Computed values

Compound; Space group; System; Theory; Remark; Result
AgSn5; Cmmm; (010) surface, 22.0 Å film; MS-B86bl; doubtful: it includes the strain energy of another functional's geometry; surface energy γ 0.37 J/m^2
tetragonal AgHfMgZr; P4mm, #99; (110) surface plane, 8.9 Å thick film; r²SCAN; -; E_vac − E_F 3.79 eV
monoclinic Ag3Co5Ni4; Cm, #8; -; MACE-MPA-0 (machine-learned potential); -; Debye temperature from elastic wave velocities 313.1 K
Sb3Se4; C2/m; sheet, 1 layer; r²SCAN+D3(BJ); doubtful: the cells may differ in a second way, such as a distortion that only some of them made, so their differences needn't come from the stated change; mean distance to the closest neighbouring atom 2.748 angstrom